DFT results

Formula	Case	Method	Remark	Stable charge across the gap of In0.5Ga0.5As [e]
(V_O + N) near the interface of In0.5Ga0.5As(110) with overlying Al2O3	within the amorphous Al2O3 network, 0.3 Å beyond interface 1, where the upper (110) surface of In0.5Ga0.5As joins it	DFT-r2SCAN	one site in one model; shallow levels aren't counted; includes a wider rearrangement of the stack	0.00